When v_Si[0] (next to 1 Mo, 2 Nb, 9 Si and 2 Ti) in TiNb₂MoSi₈ (titanium niobium molybdenum silicide) (space group C222) (24-atom cell, chemical potentials of the pure elements) is calculated with AM05 (remark: doubtful: it includes the strain energy of another functional's geometry), the defect formation enthalpy ΔHf is 2.28 eV.
When the (110) face of RuIrGeSi (space group P4mm) (t_film = 8.2 Å) is calculated with GGA-PBEsol, the work function φ is 4.98 eV.